First-principles data

Task: estimate the revPBE+D3(BJ) result for CuGe<sub>2</sub>N<sub>3</sub> [Cmc2<sub>1</sub>].
Answer: density of states N(E) averaged over approximately E<sub>F</sub> ± 0.4 eV 0.049 states/eV per atom

Q: What does BLYP give for HfWTi<sub>2</sub>O<sub>8</sub> [Cmmm]?
A: The density of states N(E) averaged over approximately E<sub>F</sub> ± 0.4 eV is 0.490 states/eV per atom, the DOS spin polarization near E<sub>F</sub> is 32.63 % and the largest atomic spin magnetic moment is 0.784 Bohr magnetons.

Q: What does WC give for Li6CoMnN4 [I222] (+1.5% biaxial strain in the (001) plane, other dimensions held) (remark: doubtful)?
A: The density of states N(E) averaged over approximately E<sub>F</sub> ± 0.4 eV is 0.417 states/eV per atom, the E<sub>strained</sub> − E<sub>unstrained</sub> is 3.947 meV/atom and the average in-plane stress (tensile positive) is 4.593 GPa.

Task: estimate the DFT-PBE result for Mg<sub>14</sub>GaSb [P-6m2].
Answer: density of states N(E) averaged over approximately E<sub>F</sub> ± 0.4 eV 0.405 states/eV per atom

Task: estimate the DFT-r2SCAN result for ZrTiN<sub>2</sub> [C2/m] (C2/m order).
Answer: density of states N(E) averaged over approximately E<sub>F</sub> ± 0.4 eV 0.383 states/eV per atom

Q: What does DFT-PBE give for Ba<sub>4</sub>BiAs [Cmcm] (+2.25% biaxial strain in the (100) plane, other dimensions held)?
A: The density of states N(E) averaged over approximately E<sub>F</sub> ± 0.4 eV is 0.612 states/eV per atom and the average in-plane stress (tensile positive) is 1.294 GPa.

Q: What does DFT-PBE give for VNbO<sub>4</sub> [P2<sub>1</sub>/c] (no spin)?
A: The density of states N(E) averaged over approximately E<sub>F</sub> ± 0.4 eV is 0.753 states/eV per atom and the ΔE with respect to the FM-initialized state is 363.9 meV per V atom.

Task: estimate the vdW-DF result for CdCuAl<sub>4</sub>O<sub>8</sub> [F-43m] (remark: doubtful).
Answer: density of states N(E) averaged over approximately E<sub>F</sub> ± 0.4 eV 0.248 states/eV per atom and DOS spin polarization near E<sub>F</sub> -71.75 %

Q: What does WC give for TaVN<sub>2</sub> [P-6] (remark: doubtful)?
A: The density of states N(E) averaged over approximately E<sub>F</sub> ± 0.4 eV is 0.326 states/eV per atom.

Q: What does AM05 give for Mo<sub>2</sub>CoNiSi<sub>8</sub> [P2/m]?
A: The density of states N(E) averaged over approximately E<sub>F</sub> ± 0.4 eV is 0.342 states/eV per atom.

Q: What does GFN1-xTB (tight binding) give for TaSi7C8 [P3m1]?
A: The density of states N(E) averaged over approximately E<sub>F</sub> ± 0.4 eV is 0.193 states/eV per atom.

Task: estimate the DFT-PBE result for MnFe5Ni6 [P4/mmm] (-3% biaxial strain in the (001) plane).
Answer: density of states N(E) averaged over approximately E<sub>F</sub> ± 0.4 eV 0.893 states/eV per atom, DOS spin polarization near E<sub>F</sub> -5.93 % and largest atomic spin magnetic moment 2.521 Bohr magnetons

Task: estimate the DFT-r2SCAN result for HfTiOs2As2 [Amm2] (remark: doubtful: the average over energy may be far from the value at the Fermi level itself, and can even change the other way).
Answer: density of states N(E) averaged over approximately E<sub>F</sub> ± 0.4 eV 0.512 states/eV per atom

Q: What does DFT-PBE give for Nb<sub>3</sub>MoSe<sub>8</sub> [Pmm2] (+3% biaxial strain in the (010) plane) (remark: doubtful: the k-mesh, or the interpolation on it, may be too coarse)?
A: The density of states N(E) averaged over approximately E<sub>F</sub> ± 0.4 eV is 0.626 states/eV per atom.

Task: estimate the optB88-vdW result for WNb<sub>3</sub>S<sub>7</sub>Se [P3m1] (+1% biaxial strain in the (0001) plane) (remark: doubtful).
Answer: density of states N(E) averaged over approximately E<sub>F</sub> ± 0.4 eV 0.542 states/eV per atom

Task: estimate the DFT (LDA) result for AuAg<sub>9</sub>In<sub>2</sub> [Cmmm] (at 12 GPa).
Answer: density of states N(E) averaged over approximately E<sub>F</sub> ± 0.4 eV 0.276 states/eV per atom